Calculated properties

Ru5VZr2B2 (#127); DFT (r2SCAN); volume 13.3 Å^3/atom
CuP2Se (Pbca); r²SCAN+rVV10; volume 18.9 Å^3/atom
Ni2Zr6N (#12); DFT (r2SCAN); volume 18.0 Å^3/atom
Fe2LaBa2O7 (#139); r²SCAN+U; volume 13.7 Å^3/atom
AmNaPO4 (#156); DFT (r2SCAN); volume 13.0 Å^3/atom
RuKF6 (#166); DFT (r2SCAN); volume 14.9 Å^3/atom
Mg30CoHfO32 (P4/mmm); r²SCAN+U; volume 9.5 Å^3/atom
Ir4NiMn3 (#47); DFT (r2SCAN); volume 13.3 Å^3/atom
ReRbO2F4 (#113); r²SCAN+rVV10; volume 19.2 Å^3/atom
La3PdPt2Pb3 (P-62m); DFT (r2SCAN); volume 25.0 Å^3/atom
Ca2Pt3Cu (R-3m); DFT (r2SCAN); volume 18.0 Å^3/atom
La3PSe2 (#164); r²SCAN+rVV10; volume 27.9 Å^3/atom
NiHf3Ge3 (#12); DFT (r2SCAN); volume 16.9 Å^3/atom
NiHfSi2 (#71); DFT (r2SCAN); volume 14.0 Å^3/atom
NaGaSi3O8 (P-1); DFT (r2SCAN); volume 12.9 Å^3/atom
AgCo4La8 (#12); DFT (r2SCAN); volume 29.4 Å^3/atom
CeTl2S2Br2 (#139); r²SCAN+rVV10; volume 32.9 Å^3/atom
ZrTi2NbN4 (P2/m); DFT (r2SCAN); volume 10.4 Å^3/atom
LaMg3In2 (C2/m); DFT (r2SCAN); volume 25.6 Å^3/atom
ZrRhCuSn (F-43m); DFT (r2SCAN); volume 16.7 Å^3/atom
C8H28AgBiBr8N4 (#2); r²SCAN+rVV10; volume 12.3 Å^3/atom
ReYbSr2O6 (#225); DFT (r2SCAN); volume 13.8 Å^3/atom
RbSrDyCl6 (P-31c); r²SCAN+rVV10; volume 33.6 Å^3/atom
In3CuY (#107); DFT (r2SCAN); volume 22.6 Å^3/atom